Calculated properties

| compound | symmetry | system | method | electron affinity [eV] |
|---|---|---|---|---|
| Ag3SnP7 | P21/m | (010) surface, ending in half a plane of AgSnP over Ag, from the bulk band edges | r2SCAN | 4.0 |
| AgPdZr2F11 (11-1) surface | C2/m | F termination above F, from the bulk band edges | r2SCAN | 6.1 |